DFT results

When Sr3Fe2ZrO9 in P-3m1 is calculated with r²SCAN+U, the imaginary part of the interband dielectric function at 0.5 eV is 12, the imaginary part of the interband dielectric function at 0.75 eV is 6.8, the imaginary part of the interband dielectric function at 1 eV is 8.5, the imaginary part of the interband dielectric function at 1.25 eV is 9.1, the imaginary part of the interband dielectric function at 1.5 eV is 5.3 and the imaginary part of the interband dielectric function at 2 eV is 2.6.

We ran DFT-r2SCAN on Y2Ir5GeB2 in P4/mbm and found that its imaginary part of the interband dielectric function at 3 eV is 16 and its imaginary part of the interband dielectric function at 5 eV is 11.